Calculated properties

low-density amorphous InGaZnO4 (5.53 g/cm³), Zn atom (bonded to 4 O at 1.91 to 2.03 Å), quenched, defect-free, sample ID 2 by LAK on r2SCAN geometries (remark: such values missed their lab check; a learned potential made the glass) => ⁶⁷Zn C_Q 19.4 MHz